Calculated properties

## YCuP2Se6 (P-31c, trigonal)
rev-vdW-DF2 results
E_form: -0.5 eV atom⁻¹

## ZrPt4S7Se3 (P3m1, trigonal)
rev-vdW-DF2 results
E_form: -0.7 eV atom⁻¹

## In2AuSb (Amm2, orthorhombic)
GGA-PBEsol results
E_form: -0.1 eV atom⁻¹

## PbSr4O5 (C2/m, monoclinic)
r²SCAN results
E_form: -2.6 eV atom⁻¹